subsurface H_i in TaSi2(10-12) (Si termination) (most favorable subsurface site in the 2.15–4.3 Å depth range for the most weakly adsorbed atom at a coverage of 9.8 H atoms per nm² (10 per supercell), the rest left on the surface) was studied in rev-vdW-DF2, where its largest shift in a host atom's position caused by all hydrogen atoms in the cell equals 0.28 Å and its host deformation energy E_def (per cell, all H atoms combined) equals 1.14 eV.
Within rev-vdW-DF2, atomic B on the N-terminated ε-TaN(10-11) surface (1.2 B atoms/nm², most stable site) is found to have a largest shift in a host atom's position of 0.28 Å and a host-lattice strain energy of 1.18 eV.
Within rev-vdW-DF2, the saddle-point configuration for an inward H hop at the Ru(10-11) surface (the least strongly bound of 15.1 H/nm² adsorbed atoms (10 per cell), the others staying on the surface, on the path between its preferred site in the top 2.15 Å and its preferred site 2.15 to 4.3 Å below the surface) is found to have a largest shift in a host atom's position caused by all hydrogen atoms in the cell of 0.22 Å and a host deformation energy E_def (per cell, all H atoms combined) of 0.62 eV.
a subsurface B interstitial in Ti5Si3(0001) (Si/Ti termination) (B areal density 2.1 nm⁻², energetically preferred site between 2.15 and 4.3 Å deep) was studied in rev-vdW-DF2, where its largest shift in a host atom's position equals 0.07 Å and its host-lattice strain energy equals 0.06 eV.
subsurface Cl interstitial in Mo(100) (Cl areal density 1.3 nm⁻², energetically preferred site between 2.15 and 4.3 Å deep) was studied in rev-vdW-DF2 (remark: metastable, as a structure with a displaced host atom lies over 1 eV lower), where its largest shift in a host atom's position equals 0.89 Å and its host-lattice strain energy equals 4.44 eV.
Within rev-vdW-DF2, atomic H on the Si-terminated hexagonal MoSi2(10-11) surface (most favorable site, 1.4 H atoms nm⁻²) is found to have a largest shift in a host atom's position of 0.32 Å and a host-lattice strain energy of 0.21 eV.
Within rev-vdW-DF2, interstitial H beneath the Al-terminated (110) surface of γ-TiAl (indices of the four-atom cell, the most weakly bound atom of an adsorbed layer of 10.2 H atoms/nm² (7 per cell), with the others left on the surface, most stable site 2.15 to 5 Å deep) is found to have a largest shift in a host atom's position caused by all hydrogen atoms in the cell of 0.07 Å and a host deformation energy E_def (per cell, all H atoms combined) of 0.12 eV.
Within rev-vdW-DF2, subsurface O interstitial in Rh(111) (weakest-bound of 8 O_ads per cell (14.2 nm⁻²) taken to its lowest-energy O_sub site ≤ 2.15 Å deep, the rest remaining O_ads) is found to have a largest shift in a host atom's position caused by all oxygen atoms in the cell of 0.49 Å and a host deformation energy E_def (per cell, all O atoms combined) of 2.40 eV.